First-principles data

formula & case & functional & remark & result \\
\hline
gas-phase reaction MoCl4(NCMe)2 + H2 → MoHCl3(NCMe)2 + HCl & NCMe: acetonitrile & ωB97M-V//PBE0-D3(BJ) & not checked against measurements & 298 K reaction enthalpy 92.2 kJ/mol; reaction free energy at 298 K and 1 bar 83 kJ/mol; reaction free energy at 500 K and 1 bar 78 kJ/mol; reaction free energy at 700 K and 1 bar 73 kJ/mol \\
CHCHCCHCHC* dissociation into CHCCHCHC* and CH* on Ni(111) & - & harmonic transition-state theory on RPBE//rev-vdW-DF2 & the barrier may be too low, as DFT didn't follow the whole path & lg(k$_{fwd}$/s⁻¹) at 200 °C 6.2; lg(k$_{fwd}$/s⁻¹) at 300 °C 7.5; lg(k$_{fwd}$/s⁻¹) at 400 °C 8.4; log10 of the reverse rate constant in s⁻¹ at 300 °C, per site at unit coverages 3.7 \\
the reaction MoO(OH)Br2* + H* → MoOBr2* + H2O* on Mo(111) & - & harmonic transition-state theory on optB88-vdW//rev-vdW-DF2 & the same calculation in rev-vdW-DF2 missed its lab check on barriers; the barrier may be far too high, as the path may not begin at the reactant's lowest pose; only an estimate, as no saddle converged; further bonds break past the saddle & log₁₀(k$_1$/s⁻¹), forward step, per site with θ = 1 for each adsorbed reactant, T = 200 °C 0.7; log₁₀(k$_1$/s⁻¹), forward step, per site with θ = 1 for each adsorbed reactant, T = 300 °C 3.0; log₁₀(k$_1$/s⁻¹), forward step, per site with θ = 1 for each adsorbed reactant, T = 400 °C 4.7; log10 of the reverse rate constant in s⁻¹ at 300 °C, per site at unit coverages 9.8 \\
aqueous conversion of [In(C6H4NO2)(H2O)4]²⁺ (octahedral, singlet, ligand bound by 1 carboxyl O and 1 ring N) to [In(C6H5NO2)(OH)(H2O)4]²⁺ (octahedral, singlet, ligand bound by 1 carboxyl O, protonated at ring N) & balanced by liquid water; ligand, in any protonation state: picolinate & PBE0-D3(BJ)/SMD//B3LYP-D4 with no outer waters & not checked against measurements & standard-state Gibbs free energy change (25 °C) 27.3 kJ/mol \\
gaseous AlCl2(C2H4) & name: dichloro(ethylene)aluminium & ωB97M-V//ωB97X-D3(BJ) & not checked against measurements & adiabatic ionization potential 7.11 eV \\
InGaZnO$_4$ in the amorphous phase & O vacancy (charge +1; the missing O was bonded to 1 Ga and 2 Zn; nearest metals Zn at 1.8 Å, Ga at 1.8 Å, Zn at 2.3 Å, Zn at 2.6 Å and Zn at 3.2 Å) & HSE06 on r2SCAN geometries & not checked against measurements; a learned potential made the glass; it may ionize in a larger cell; this form is never the stable one in HSE06 & standard deviation of the full EPR spectrum due to In, Ga and H hyperfine splittings 32.9 mT; standard deviation of the full EPR spectrum due to In, Ga and H hyperfine splittings excluding the largest-contributing nucleus 8.0 mT; participation ratio (PR) of the spin density as a fraction of a roughly 170-atom cell 0.047 \\
missing O atom with 2 F atoms added, near the boundary of amorphous Al$_2$O$_3$ on amorphous InGaZn$_4$O$_7$ & 2.2 Å into the a-InGaZn$_4$O$_7$ from interface 1 & HISS & one site in one model; a lower structure may be missing; not checked against measurements & passivation reaction energy referenced to F$_2$ molecules, with the Fermi level at mid-gap of amorphous InGaZn$_4$O$_7$ (negative = exothermic) -6.64 eV; energy change on passivating with 2 HF and liberating H$_2$ (negative if exothermic), E$_F$ at mid-gap of amorphous InGaZn$_4$O$_7$ -0.56 eV \\
clean Ge(001)-2x1 with its in-plane lattice constant changed by −3.0% & reaction Ge2H6(g) → GeH3* + GeH3* (dissociative adsorption; the two halves go to facing atoms of two dimer rows) at whichever two nearby dimer atoms give the lowest path (bare Ge and bare Ge), A = 2.41 nm² per surface cell & r2SCAN+rVV10 & - & Ge–Ge interatomic distance in the product geometry, shorter of the two new bonds 2.42 angstrom; product Ge-Ge bond distance (longer of the two bonds formed) 2.42 angstrom \\